With r2SCAN+rVV10, we obtain for the Cu_n cluster (n = 3) on silylated α-cristobalite SiO2(101) (OSiMe3 coverage 2.4 nm⁻², OH coverage 2.4 nm⁻²) (lowest flat-lying form) (remark: may include a change of the surface itself; an atom lies within the surface; the flat form isn't level) a r_min(Cu-Cu) within the cluster of 2.25 angstrom, a shortest distance to a surface H atom of 1.86 angstrom, a Σq_Bader over the cluster atoms of 0.13 e, a Hirshfeld-partitioned net spin moment on the supported cluster of 0.7 μ_B and a cluster–substrate binding energy excluding the relaxation of the detached cluster (positive = bound) of 1.58 eV. With HSE06 on r2SCAN geometries, we obtain for Ge substituting for Si at the (111) coherent twin boundary in SiC (F-43m, No. 216) (a rotation twin, charge 0) (remark: not checked against measurements) a segregation energy at the site closest to the fault plane (negative = bound) of -0.018 eV. Calculations on the reaction O-H* + O-Sn(NMe2)3* → (O)2Sn(NMe2)2* + HNMe2 (later ligand exchange; following O-H* + Sn(NMe2)4 → O-Sn(NMe2)3* + HNMe2; the grafted Sn is bonded to one O of the surface) on hydroxylated (111) surface of bixbyite-type In2O3, bearing 3.4 bridging OH groups per square nanometre (1.78 nm² cell) with r2SCAN+rVV10 (remark: not checked against measurements) yield a best-site reaction energy, products separated of 2.27 eV and an energy change of reaction up to the adsorbed products of 1.06 eV. With HSE06 on r2SCAN+rVV10 geometries, we obtain for an antipolar o-ZrO2 (100) film (Pbca, freestanding, 7 cation layers thick) (indexed on a 10.1 × 5.3 × 5.1 Å cell, bare) (remark: not checked against measurements) a surface energy (mean of both faces) of 1.80 J m⁻², a total energy relative to the bulk m-phase (P21/c) of 485.7 meV per cation, a total energy of the corresponding bulk phase relative to the bulk m-phase (P21/c) of 55.1 meV per cation and an absolute difference in E_vac between the top and bottom surfaces of 0.10 eV. Calculations on the etch step HF(g) → F (on 1 Ti) + H (on 1 Si) (HF breaking its H-F bond) on bare C54-TiSi2(001) (1.57 nm² cell) with RPBE//r2SCAN+rVV10 (remark: not checked against measurements; the surface is metastable, as it has a lower form) yield an adsorption energy before reaction (negative if bound) of -0.32 eV and a ΔE from the separated reactants to the product of -1.69 eV. With r2SCAN + SOC + Boltzmann transport with a constant relaxation time, we obtain for L12 Pt3Ga (r2SCAN structure) (remark: the same calculation in r2SCAN missed its lab check on Hall coefficients for a constant mean free path; the lattice has imaginary phonons at 295 K in one or more functionals) a 295 K ordinary Hall coeff. (low field, − for electrons, + for holes) of 0.439 ×10⁻¹⁰ m³/C. Calculations on t-phase ZrO2 (P42/nmc) with 3.12% Co (cation-site basis) and 1.56% compensating O vacancies (O-site basis) (stress-free, one quasi-random Zr31CoO63 cell) with r²SCAN (remark: not checked against measurements) yield a shortest pseudocubic lattice parameter of 5.092 angstrom, a bpc (apc ≤ bpc ≤ cpc) of 5.092 angstrom and a longest pseudocubic lattice constant of 5.212 angstrom. With HSE06-D3(BJ)//r2SCAN+rVV10, we obtain for the reaction N-H* + HfCl4 → N-HfCl3* + HCl at a full inhibitor layer of trichloro(propyl)silane (bound by Si(nPr)Cl3 + H* → SiC3H7Cl2* + HCl; 2.6 per nm²), less one molecule per cell, on a-Si3N4 surface bearing 4.3 NH2 groups and 4.3 NH groups per nm² (1.16 nm² cell) (remark: not checked against measurements; an unconfirmed saddle; its edge-sharing tetrahedra may be unusually reactive; one patch of a glass that a learned potential made; the slab has a lower form) a ΔE‡ relative to the separated reactants of 0.85 eV, an Ea from the adsorbed state of 1.50 eV and a shift of the transition-state energy by the inhibitor, inhibited less uninhibited surface, each at its best site of 2.35 eV. With r²SCAN, we obtain for Hf0.5Zr0.5O2:Mg (9.38 cat%) in the monoclinic P21/c phase with compensating V_O on 4.69% of sites (stress-free, one quasi-random Zr15Hf14Mg3O61 cell) (remark: not checked against measurements) an ε∞ (mean) of 4.49. With r2SCAN-D4//ωB97X-D3(BJ), we obtain for the product complex of the gas-phase protolysis Rh(CH2CHCHCH2)Cp + N2H4 → Rh(CH2CHCHCH2)(NH2NH) + CpH (singlet) (remark: not checked against measurements) an enthalpy relative to the separated reactants at 298 K of 62.2 kJ mol⁻¹. Calculations on tmeda adsorbed on Co/Si-terminated CoSi(100) precovered with 15.4 Si per nm² (1.56 nm² cell, tmeda: tetramethylethylenediamine) with rev-vdW-DF2 (remark: the surface itself rearranges; an adsorbed state may be short-lived; the layer is metastable) yield a Bader net charge Q_ads of 0.02 e, a ΔWF on adsorption of -1.55 eV and a highest adsorbate normal-mode frequency (harmonic approximation) of 3034 cm-1. Calculations on N-doped amorphous Ga-Zn-O (one N_O, Ga:Zn = 2:1) (at an O site originally bonded to Ga at 1.84 Å, Ga at 1.88 Å, Zn at 1.96 Å) with r²SCAN (remark: a learned potential made the glass; not checked against measurements, and a related check on crystals missed; a single hole may be bound too weakly; one site in one model) yield an effective U parameter (correlation energy) of 0.05 eV. With r2SCAN-D4//ωB97X-D3(BJ), we obtain for the bimolecular oxidative-addition reaction between PtCl2(CO)2(g) and SiH2Cl2(g) producing PtH(SiHCl2)Cl2(CO)2(g) (remark: the same calculation in ωB97M-V missed its lab check on activation energies) a H(TS) − H(separated reactants) at 298 K on the singlet (S = 0) surface of 103.2 kJ mol⁻¹. With harmonic transition-state theory on RPBE//rev-vdW-DF2, we obtain for HCOOH* dissociation to COOH* + H* on F/Mo(110) with 7.1 F atoms/nm² (1.12 nm² cell) (remark: the barrier may be too high, as the path starts above the reactants' lowest state; the layer rearranges into a higher form than its reference, and a lower one may exist; any barrier to entering the layer is left out) a log10 of the reactive sticking coefficient at 300 °C, neglecting site blocking by the layer of -7.6. Calculations on interstitial F at the Σ7 (321)[-111] symmetric tilt grain boundary in CsCl-type NiAl (3.26 solute atoms per nm²) with LAK + Landauer transport (remark: the same calculation in r2SCAN missed its lab check on pure metals' clean boundaries; the solute changed the boundary's structure; may not be converged) yield an additional specific resistance due to the solute of 0.226 fΩ m², an area-specific resistance of 1.02 fΩ m², a mean electron reflectance of 51.5 % and an area-normalised Landauer conductance, G/A of 0.5062 ×10¹⁵ S/m². Calculations on polar orthorhombic (Pca21) Hf0.5Zr0.5O2 with Y on 12.5% of the cation sites, Ti on 6.25% of the cation sites and compensating vacancies on 3.12% of the O sites (stress-free, one quasi-random Hf13Zr13Y4Ti2O62 cell) with LDA (remark: the polar phase is strongly distorted) yield a mean strain-clamped static permittivity, electronic plus ionic of 25.1, an εaa(0) at fixed strain, a being the long axis of 21.6, a static dielectric constant along b at fixed strain of 25.6 and an εcc(0) at fixed strain, c being the polar axis of 28.0. Calculations on the band of the antisymmetric Si-H stretch of SiH3 bonded to Si (one mode per cell) at the reacting site after the step SiH4(g) → SiH3* + H* (at the two atoms of one dimer (bare Si and bare Si)) on clean Si0.25Ge0.75(001)-2×1 (2.5 nm² cell) with PBEsol (remark: not checked against measurements; the product may have lower forms) yield an out-of-plane IR intensity per cell of 0.8 km/mol. With r²SCAN, we obtain for LiPd (P-6m2, No. 187) (r2SCAN structure) an a-axis ρ₀λ figure of merit in the constant-mean-free-path approximation of 8.97 ×10⁻¹⁶ Ω m², a ρ₀λ product along c (constant mean free path approximation) of 34.7 ×10⁻¹⁶ Ω m² and a ρ×λ figure of merit (constant mean free path, from the isotropic average of the conductivity tensor) of 11.9 ×10⁻¹⁶ Ω m². With ωB97M-V/SMD//B3LYP-D4, we obtain for the aqueous oxidation of the Ge-Ge bond of GeH(SiH3)2-GeH3 (a cluster model of SiGe) by HO2⁻ (3 further explicit waters, etchant at 1 mol/L, multistep oxidation) (remark: this method missed its lab check) an electronic energy of the reactant complex relative to the isolated reactants of -26.6 kJ mol⁻¹, an electronic energy of the first transition state relative to the separated reactants (Ge-O forms and Ge-Ge breaks) of 32.8 kJ/mol, an electronic energy of the intermediate relative to the separated reactants (with the bond broken and nothing in its place) of 9.2 kJ/mol, an electronic energy of the second transition state relative to the separated reactants (Ge-O forms and O-O breaks) of 71.2 kJ/mol and an electronic energy of the product complex relative to the isolated reactants of -363.2 kJ mol⁻¹. With r²SCAN, we obtain for an H atom (neighbours In at 1.89 Å (which has 5 O), In at 2.04 Å (5 O), In at 2.22 Å (5 O); nearest O at 2.53 and 2.60 Å) at interstitial H (charge -1; as H on metal; nearest metals In at 1.9 Å, In at 2.0 Å, In at 2.2 Å, Zn at 2.9 Å and Ga at 3.2 Å) in a-In–Ga–Zn–O with cation ratio In:Ga:Zn = 2:2:1 (remark: such values missed their lab check, which had only other elements; a learned potential made the glass; usually not the lowest form at this charge) a C_Q (e²qQ/h) of ²H of 0.031 MHz and an EFG asymmetry parameter η of 0.77. Calculations on TiN (Fm-3m, No. 225) (in tension along [110], other stresses relaxed) with r²SCAN (remark: past the first instability in r2SCAN) yield an elastic strain energy per atom under a tensile strain of 15% of 232.0 meV per atom, an elastic strain energy per atom under a tensile strain of 17.5% of 298.1 meV per atom, an elastic strain energy per atom under a tensile strain of 20% of 367.3 meV per atom, an elastic strain energy per atom under a tensile strain of 22.5% of 438.1 meV per atom, an elastic strain energy per atom under a tensile strain of 25% of 509.8 meV per atom and an elastic strain energy per atom under a tensile strain of 27.5% of 582.4 meV per atom. Calculations on the reaction Mg(C5H5)2(g) + H* → MgC5H5* + C5H6(g) (exchange with a surface group; the molecule's C atom bonds to the surface group's H atom, and the rest of the molecule stays on the surface) at a surface Al atom on H-covered AlN(0001) (H on three top atoms in four, 1.00 nm² cell) with r2SCAN+rVV10 (remark: not checked against measurements; other bonds change too) yield an energetic span δE, max(Ej − Ei) with state j after state i, desorption included of 3.57 eV. Calculations on the gas-phase dissociative ionization e⁻ + AsHPh → AsPh + H⁺ + 2 e⁻ with CCSD(T)//ωB97X-D3(BJ) (remark: not checked against measurements) yield a thermodynamic energy threshold E_thr at 0 K of 16.49 eV. With scalar-relativistic PBE0, we obtain for a free pair of neutral arsenic and palladium atoms (lowest electronic state found, relative to the separate atoms) (remark: not checked against measurements) a V(r = 2.2 Å) of -1.866 eV.